compound	symmetry	case	theory	remark	result
rhombohedral barium titanium oxide	-	B on the Ti site (BTi)	HSE06 hybrid DFT	the host's gap is unsure; not checked against measurements	ε(3+/2+) − Ev 0.97 eV; Ec − ε(3+/2+) 3.32 eV
AlSb	F-43m	interstitial F	HSE06 hybrid DFT	a lower state may be missing; spin-orbit coupling matters here, and is left out; this method missed its lab check	ε(+/−) − Ev 0.23 eV; Ec − ε(+/−) 1.52 eV
α-quartz SiO2	P3221	interstitial Au	DD-RSH-CAM	a lower state may be missing; spin-orbit coupling matters here, and is left out; less sure for a partly filled d or f shell; the host's gap may be too wide; this method missed its lab check	ε(+/−) − Ev 7.39 eV; Ec − ε(+/−) 3.53 eV
carbon	Fd-3m	substitutional Mo (MoC), net spin 0 μB at charge +2 and 1 μB at charge +1	DD-r2SCAN	-	ε(2+/+) − Ev 0.14 eV; Ec − ε(2+/+) 5.44 eV
ScAl7N8	Cm	interstitial Ta, an ordered alloy	HSE06 hybrid DFT	a lower state may be missing; spin-orbit coupling matters here, and is left out; less sure for a partly filled d or f shell; the host's gap may be too narrow; this method missed its lab check	ε(+/0) − Ev 4.06 eV; Ec − ε(+/0) 1.31 eV; ε(0/2−) − Ev 4.55 eV; Ec − ε(0/2−) 0.83 eV
gallium mononitride	-	Ta on the Ga site (TaGa), in its lowest form at each charge	DD-r2SCAN	not checked against measurements	ε(2+/+) − Ev 3.14 eV; shift per unit pressure of the (+2/+1) defect level measured from the valence band edge, ET − EV -3 meV/GPa; ∂(E_CBM − ε(+2/+1))/∂P 41 meV/GPa
β-trisilicon tetranitride	-	interstitial H (H_i)	r2SCAN with HSE06 band edges	a lower state may be missing; the host's gap may be too narrow	ε(+/−) − Ev 3.36 eV; Ec − ε(+/−) 2.41 eV
N on O's site in amorphous Ga2O3	-	at an O site originally bonded to Ga at 1.79 Å, Ga at 1.86 Å, Ga at 1.98 Å	r2SCAN meta-GGA	a learned potential made the glass; not checked against measurements, and a related check on crystals missed; one site in one model	ε(+/−) − Ev 0.77 eV
bixbyite In2O3	Ia-3	interstitial Co	r2SCAN with HSE06 band edges	a lower state may be missing; less sure for a partly filled d or f shell; the host's gap may be too narrow	ε(2+/+) − Ev 2.29 eV; Ec − ε(2+/+) 0.32 eV
ferroelectric lithium metaniobate	R3c	Cl on the O site (ClO)	DD-RSH-CAM	this method missed its lab check	ε(+/0) − Ev 5.15 eV; Ec − ε(+/0) 1.14 eV
IGZO	R3m	Si on the O site (SiO), on the 3a site with 1 Zn + 3 In neighbours at a mean 2.13 Å	DD-RSH-CAM	a lower state may be missing; an unsure finite-size correction; the host's gap may be too wide	ε(6+/4+) − Ev 2.25 eV; Ec − ε(6+/4+) 2.22 eV
P_Se defect in a free-standing 1T-PtSe2 monolayer	-	-	rev-vdW-DF2	such values missed their lab check	ε(+/0) − Ev 0.04 eV; Ec − ε(+/0) 1.27 eV; (+1/0) charge transition level relative to the vacuum level -5.83 eV; ε(0/−) − Ev 0.91 eV; Ec − ε(0/−) 0.39 eV; (0/-1) charge transition level relative to the vacuum level -4.95 eV
4H-SiC	P63mc	P on Si's site next to interstitial H, on the hexagonal site of Si, net spin 1 μB at charge +1 and 0 μB at charge 0, in a metastable form at charge +1	HISS	one charge is never the lowest (negative U); this method missed its lab check	ε(+/0) − Ev 0.93 eV; Ec − ε(+/0) 2.75 eV
Ir on W's site in free-standing monolayer 2H-WS2	-	-	HSE06 hybrid DFT	such values missed their lab check	ε(0/−) − Ev 1.61 eV; Ec − ε(0/−) 0.75 eV; (0/-1) charge transition level relative to the vacuum level -4.50 eV
monoclinic HfO2	P21/c	interstitial Ag	HSE06 hybrid DFT	a lower state may be missing; the carriers may be the host's own; less sure for a partly filled d or f shell; the host's gap may be too narrow; this method missed its lab check	ε(3+/2+) − Ev 0.99 eV; Ec − ε(3+/2+) 4.70 eV; ε(2+/+) − Ev 1.54 eV; Ec − ε(2+/+) 4.14 eV; ε(+/−) − Ev 4.79 eV; Ec − ε(+/−) 0.89 eV
alpha-Al2O3	R-3c	Si on Al's site next to interstitial H, in its lowest form at each charge	HSE06 hybrid DFT	the pair may not be bound; not checked against measurements	ε(2+/0) − Ev 5.05 eV; shift per unit pressure of the (+2/0) defect level measured from the valence band edge, ET − EV 16 meV/GPa; ∂(E_CBM − ε(+2/0))/∂P 36 meV/GPa